Calculated properties

Calculations on a manganese–sulfur defect pair (MnGa–SN) in GaN (charge 0, spin 5/2, about Cs symmetry, nucleus: Ga with 4 N at 1.91 to 1.96 Å, 3.02 Å from the atom with the most spin, mean of 2 alike) with HSE06 (remark: the isotropic part lacks core polarization) yield a principal ⁶⁹Ga hyperfine value (smallest in size) of 5.28 MHz, a principal ⁶⁹Ga hyperfine value (middle in size) of 6.34 MHz and a principal ⁶⁹Ga hyperfine value (largest in size) of 7.63 MHz. Calculations on vanadium (V, which isn't a vacancy) on Ga's site in β-Ga2O3 (C2/m) (charge 0, spin 1, on the Ga site with 6 O at a mean 2.00 Å, about Cs symmetry, nucleus: Ga with 6 O at 1.94 to 2.08 Å, 3.11 Å from the atom with the most spin, mean of 2 alike) with HSE06 (remark: the isotropic part lacks core polarization) yield a principal ⁶⁹Ga hyperfine value (smallest in size) of 17.4 MHz, a principal ⁶⁹Ga hyperfine value (middle in size) of 17.4 MHz and a principal ⁶⁹Ga hyperfine value (largest in size) of 19.7 MHz. With HSE06, we obtain for a zinc–vacancy defect pair (ZnGa–VP) in GaP (charge +1, spin 1/2, about C3v symmetry, nucleus: Ga with 4 P at 2.36 to 2.39 Å, 3.7 Å from the atom with the most spin, mean of 3 alike) (remark: this charge is never the stable one; the isotropic part lacks core polarization) a principal ⁶⁹Ga hyperfine value (smallest in size) of 21.1 MHz, a principal ⁶⁹Ga hyperfine value (middle in size) of 21.6 MHz and a principal ⁶⁹Ga hyperfine value (largest in size) of 27.4 MHz. With HSE06, we obtain for an oxygen–hydrogen defect pair (O_As–H_i) in GaAs (charge +1, spin 1/2, about Cs symmetry, nucleus: Ga with 4 As at 2.45 Å, 3.93 Å from the atom with the most spin, mean of 2 alike) (remark: this charge is never the stable one; the isotropic part lacks core polarization) a principal ⁶⁹Ga hyperfine value (smallest in size) of 71.8 MHz, a principal ⁶⁹Ga hyperfine value (middle in size) of 73.3 MHz and a principal ⁶⁹Ga hyperfine value (largest in size) of 89.6 MHz.